Simulation summary

## WMo2ReS8 (Pm), sheet, 1 layer
PET-MAD-S 1.6 (machine-learned potential) results
remark: doubtful: it includes the strain energy of another functional's geometry
E$_{form}$: -0.82 eV per atom

## In$_{2}$PSb (R3m, #160)
r2SCAN meta-GGA results
E$_{form}$: -0.25 eV per atom

## Sc4InGa3N8 (P2/m)
rev-vdW-DF2 results
remark: doubtful: it includes the strain energy of another functional's geometry
E$_{form}$: -1.02 eV per atom

## TiPtSi$_{2}$ (Pmn2$_{1}$, #31)
DFT (PBE) results
E$_{form}$: -0.57 eV per atom